Computed values

We ran HSE06 on r2SCAN geometries on an O atom (bonded to 1 In, 1 Ga and 2 Zn; 3.71 Å from the defect) at an O vacancy with one H 3.0 Å away (charge -1; as H on metal; the missing O was bonded to 1 In and 2 Zn; the metals nearest to the vacant site are In at 1.5 Å, Zn at 1.7 Å, Zn at 2.6 Å, Ga at 3.1 Å and Zn at 3.1 Å) in amorphous In-Ga-Zn oxide (In:Ga:Zn = 1:1:4) (remark: such values missed their lab check; a learned potential made the glass; metals trap two of the electrons, and in HSE06 such forms are almost never as stable as charge +1; the sign means little, as η is near 1) and found that its ¹⁷O quadrupolar coupling constant C_Q is -2.99 MHz.
When the surface reaction SiBrCl2(ads) → SiBrCl(ads) + Cl(ads) on ScSi(010) with mixed Sc/Si termination (c < a < b) is calculated with r2SCAN+rVV10//rev-vdW-DF2 (remark: not checked against measurements), the ΔEr (each adsorbed species calculated separately) is -1.27 eV.
When an O atom (neighbours Zn at 1.95 Å (which has 4 O), Zn at 1.96 Å (4 O), Zn at 2.17 Å (5 O), In at 2.18 Å (6 O); 3.18 Å from the defect) at an O vacancy holding one H (charge +1; as H on metal; the missing O was bonded to 4 Zn; nearest metals Zn at 1.9 Å, Zn at 2.0 Å, Zn at 2.1 Å, Zn at 3.1 Å and Zn at 3.1 Å) in amorphous In-Zn-O with In:Zn = 1:5 is calculated with r2SCAN ΔSCF (remark: not checked against measurements; a learned potential made the glass; without the cell's charged background, about 0.2 eV higher per unit of positive charge), the O 1s core-level shift (CLS) from the mean O binding energy in the pristine film is -0.63 eV.
When an O atom (bonded to 4 Hf at 2.17 to 2.22 Å; 3.2 Å from the defect's centre; 2.6 Å into the monoclinic HfO2 from the interface) at an O vacancy (charge +1; spin moment 1 μB; 0.8 Å into the monoclinic HfO2 from the interface) in a stack of layer of (001)-oriented m-HfO2 with an amorphous SiO2 underlayer is calculated with PBEsol ΔSCF on HSE06 geometries (remark: atoms' shifts narrowly missed their lab check; one small model of the interface; the mean of any spin-split line), the O 1s BE shift vs. the mean BE inside defect-free m-HfO2 is 0.37 eV.
When the recoil ejection of AlF from the surface of initially bare Al(100), then modified (added F: 0.8 per nm²) (kick along the outward normal to the group AlF as a whole with ligands that it shared with its neighbours, which has 8 Al-Al and 1 F-Al bonds to the surface and whose Al lies 1.16 Å below the highest atom, 1.27 nm² cell at 0 K, one trajectory after a recoil of 3.124 eV) is calculated with r2SCAN molecular dynamics, the normal component of the AlF kinetic energy after 15.23 fs is 2.62 eV, the normal component of the AlF kinetic energy after 30.71 fs is 2.10 eV, the normal component of the AlF kinetic energy after 48.32 fs is 1.74 eV, the normal component of the AlF kinetic energy after 68.95 fs is 1.32 eV, the normal component of the AlF kinetic energy after 90.76 fs is 0.92 eV and the normal component of the AlF kinetic energy after 121.82 fs is 0.51 eV.
We ran RPBE//rev-vdW-DF2 on the reaction Co(CO)3(NO)* → Co(CO)3* + NO* on Si-terminated CoSi2(111) precovered with 2.7 N(CH3)2 per nm² (1.12 nm² surface supercell) (remark: DFT didn't follow the whole path; the reactant is unbound in this method, so this means little) and found that its activation energy (Ea) relative to the adsorbed reactant state is 0.95 eV.
We ran r2SCAN ΔSCF on r2SCAN+rVV10 geometries on a C atom (in C6H17HfN2O; bonded to 3 H and C; one of 2 alike) of the adsorbed product of the step O-Hf(NEtMe)3* + H2O → O-Hf(NEtMe)2(OH)* + HNEtMe (earlier: Hf(NEtMe)4 binds at O-H and loses NEtMe as HNEtMe) on OH-terminated amorphous Ta2O5 (4.7 OH nm⁻²) (θ = 0.79 nm⁻²) (remark: its lab check passed, but had no case like this; one small patch, and a learned potential made the glass; the surface is metastable, as it has a lower form; the product may have lower forms) and found that its C 1s core-level binding energy (CLBE, from the surface's pre-adsorption vacuum level, aligned to one measured peak) is 289.34 eV.
We ran HSE06-D3(BJ) on r2SCAN+rVV10 geometries on single S atom on free-standing h-BN (monolayer), four-atom vacancy of one N and its three neighbours, 6 rim atoms → O (TS geometry for crossing the membrane) (remark: a lower path may be missing) and found that its total magnetic moment is 2 Bohr magnetons and its theoretical zone-center energy gap in a periodic sheet of 68 atoms is 3.22 eV.